First-principles data

Crystal  Symmetry  Theory  Remark  Result
CoSi₂(111) (Fm-3m)/NiSi₂(111) (Fm-3m) junction  -  r2SCAN+rVV10  -  separation work 3.47 J/m^2; shortest interfacial contact distance 2.23 Å; contact potential difference Φ(CoSi₂) − Φ(NiSi₂) 0.541 eV
Al(110) (Fm-3m)/InPO₄(112) (Cmcm) junction  -  r2SCAN+rVV10  -  shortest interfacial contact distance 1.78 Å; dipole potential step across the interface -1.12 eV
copper containing dissolved hafnium  -  r2SCAN  -  d(SFE)/dc -1.24 mJ/m² per at.%; stacking fault energy at zero solute concentration 51.1 mJ/m²; volume change per solute atom 10.8 Å^3
film of Pt₃Ti on a-HfO₂  -  r2SCAN  a learned potential made the glass  metal work function after separation from the dielectric 4.45 eV; work of adhesion Wad for rigid separation 2.20 J/m^2
β-(Al₀.₁₂₅Ga₀.₈₇₅)₂O₃/β-(Al₀.₇₅In₀.₂₅)₂O₃ heterojunction (substrate: β-Al₀.₇₅In₀.₅Ga₀.₇₅O₃(001))  -  a dielectric-dependent hybrid with spin–orbit coupling  this method failed a lab check: barrier for holes  valence band offset ΔEv (positive if lower in β-(Al0.75In0.25)2O3) 0.396 eV
NiSb₂(010) (Pnnm) contact on K₂Te(111) (Fm-3m), fit 2  -  r2SCAN+rVV10 with HSE06 band edges  this method failed a lab check: a barrier's change between two metals on one substrate  n-type Schottky barrier 1.36 eV; p-type Schottky barrier 1.43 eV
BaHf₀.₂₅Ti₀.₇₅O₃/SrHfO₃ heterojunction (substrate: SrHfO₃(001))  -  a dielectric-dependent hybrid with spin–orbit coupling  this method failed a lab check: barrier for electrons  conduction band offset ΔEc (positive if lower in BaHf₀.₂₅Ti₀.₇₅O₃) 2.38 eV
MnAl(001) (P4/mmm)/ZnSe(100) (F-43m) junction  -  r2SCAN+rVV10  this method failed a lab check: work of separation  separation work 1.75 J/m^2
TaS₂(0001) (P6₃/mmc)/V₃Si(111) (Pm-3n) junction  -  r2SCAN+rVV10  -  separation work 2.99 J/m^2; shortest interfacial contact distance 2.32 Å; contact potential difference Φ(TaS₂) − Φ(V₃Si) 2.20 eV
MoO₂(100) (P2₁/c) contact on CaPtF₆(01-12) (R-3)  -  r2SCAN+rVV10 with HSE06 band edges  this method failed a lab check: a barrier's change between two metals on one substrate  n-type Schottky barrier 1.54 eV; p-type Schottky barrier 3.10 eV
Al0.1875Ga0.8125As/In0.125Ga0.875As0.6875Sb0.3125 on GaAs(001)  -  HSE06 with spin–orbit coupling  -  conduction band offset ΔEc (positive if lower in Al₀.₁₈₇₅Ga₀.₈₁₂₅As) -0.158 eV; valence band offset ΔEv (positive if lower in In₀.₁₂₅Ga₀.₈₇₅As₀.₆₈₇₅Sb₀.₃₁₂₅) -0.631 eV; calculated band gap Eg of Al₀.₁₈₇₅Ga₀.₈₁₂₅As 1.53 eV; calculated band gap Eg of In₀.₁₂₅Ga₀.₈₇₅As₀.₆₈₇₅Sb₀.₃₁₂₅ 0.745 eV
4H SiC(10-10) covered by MgF₂(110) (P4₂/mnm)  -  r2SCAN+rVV10 with HSE06 band edges  -  valence band offset ΔEv (positive if lower in SiC) -5.57 eV; conduction band offset ΔEc (positive if lower in SiC) 0.917 eV
HgCdO₂(100) (C2/m) covered by CdS(11-20) (P6₃mc)  -  r2SCAN+rVV10 with HSE06 band edges  -  valence band offset ΔEv (positive if lower in HgCdO₂) 0.157 eV; conduction band offset ΔEc (positive if lower in HgCdO₂) 0.498 eV
monolayer α-In2Se3 (octahedral In down) on Cu(100)  -  r2SCAN+rVV10 with HSE06 band edges  the sheet didn't stay whole; this method failed a lab check: a barrier's change between two contacts, against spectra  n-type Schottky barrier -0.456 eV; p-type Schottky barrier 1.99 eV
LiI(110) (Fm-3m)/InP(110) (F-43m) junction, fit 2  -  r2SCAN+rVV10  -  separation work 0.657 J/m^2; shortest interfacial contact distance 2.57 Å; dipole potential step across the interface -0.405 eV
orthorhombic Pt₄InSn  Pmc2₁  r2SCAN  -  magnetic moment per atom 0.00 μB/atom
Fm-3m Al(111) on R-3c Fe2O3(0001)  -  r2SCAN+rVV10  -  shortest interfacial contact distance 1.78 Å; dipole potential step across the interface 0.597 eV
NaCl(100) (Fm-3m)/ZnCN₂(100) (I-42d) junction, fit 2  -  r2SCAN+rVV10  -  separation work 0.368 J/m^2; shortest interfacial contact distance 2.30 Å; dipole potential step across the interface -0.131 eV
PdS2 on MoTe2  -  r2SCAN+rVV10 with HSE06 band edges  this method failed a lab check: barrier for holes  valence band offset ΔEv (positive if lower in PdS₂) 1.08 eV
Ru(0001) (P6₃/mmc) contact on Ba₃As₂O₈(0001) (R-3m)  -  r2SCAN+rVV10 with HSE06 band edges  this method failed a lab check: a barrier's change between two metals on one substrate  n-type Schottky barrier 2.13 eV; p-type Schottky barrier 4.14 eV
Fm-3m Cu(111) on P-3m1 MgO2H2(0001)  -  r2SCAN+rVV10  -  shortest interfacial contact distance 2.20 Å; dipole potential step across the interface 1.15 eV
SrCO₃(001) (Pnma)/Sm₂O₂Se(01-11) (P-3m1) junction  -  r2SCAN+rVV10  -  separation work 0.559 J/m^2; shortest interfacial contact distance 2.42 Å; dipole potential step across the interface -1.71 eV
1L-ZrSSe/1L-MoTe₂  -  r2SCAN+rVV10 with HSE06 band edges  unreliable, as it has next to no gap; this method failed a lab check: barrier for holes  valence band offset ΔEv (positive if lower in ZrSSe) 1.10 eV
In0.8125Ga0.1875As/AlAs0.5625Sb0.4375 on InP(001)  -  HSE06 with spin–orbit coupling  -  conduction band offset ΔEc (positive if lower in In₀.₈₁₂₅Ga₀.₁₈₇₅As) 0.955 eV; valence band offset ΔEv (positive if lower in AlAs₀.₅₆₂₅Sb₀.₄₃₇₅) 0.176 eV; calculated band gap Eg of In₀.₈₁₂₅Ga₀.₁₈₇₅As 0.421 eV; calculated band gap Eg of AlAs₀.₅₆₂₅Sb₀.₄₃₇₅ 1.55 eV
Bi₂TeO₆(010) (Cmce) covered by NaMgF₃(010) (Pnma), fit 2  -  r2SCAN+rVV10 with HSE06 band edges  -  valence band offset ΔEv (positive if lower in Bi₂TeO₆) -2.46 eV; conduction band offset ΔEc (positive if lower in Bi₂TeO₆) 4.19 eV
InGaN (In content 12.5%)/AlGaN (Al content 12.5%) heterojunction (substrate: GaN(10−10))  -  HSE06 with spin–orbit coupling  -  conduction band offset ΔEc (positive if lower in In₀.₁₂₅Ga₀.₈₇₅N) 0.421 eV; calculated band gap Eg of In₀.₁₂₅Ga₀.₈₇₅N 2.77 eV; calculated band gap Eg of Al₀.₁₂₅Ga₀.₈₇₅N 3.42 eV
MgAu(110) (Pm-3m)/MgO(100) (Fm-3m) junction, fit 2  -  r2SCAN+rVV10  -  shortest interfacial contact distance 2.13 Å; dipole potential step across the interface 1.30 eV
TiN(110)/1L-antimonene junction  -  r2SCAN+rVV10 with HSE06 band edges  the sheet didn't stay whole; this method failed a lab check: a barrier's change between two contacts, against spectra  n-type Schottky barrier 0.750 eV; p-type Schottky barrier 0.719 eV
bilayer of KC₃H₃O₃  -  r2SCAN+rVV10  this method failed a lab check: normal stiffness  kn 30.6 GPa/nm
monolayer MoTe2 on Y(0001)  -  r2SCAN+rVV10 with HSE06 band edges  this method failed a lab check: a barrier's change between two contacts, against spectra  n-type Schottky barrier 0.703 eV; p-type Schottky barrier 0.673 eV
SrF₂(111) (Fm-3m)/PbS(111) (Fm-3m) junction  -  r2SCAN+rVV10  -  separation work 0.300 J/m^2; shortest interfacial contact distance 3.04 Å; dipole potential step across the interface -0.191 eV
HfNb2S3  P-62m  r2SCAN  -  formation energy -1.27 eV per atom